How well do first-principles methods describe TiNiGe (Pnma)?

Density. Calculations give 7.062 g/cm³ with PBE, 7.343 g/cm³ with PBEsol, 7.23 g/cm³ with r2SCAN, 7.02 g/cm³ with BEEF-vdW and 7.544 g/cm³ with LDA. In the lab it is 7.11 g/cm³ (NiTiSi type, 293 K, X-ray density, X-ray diffraction).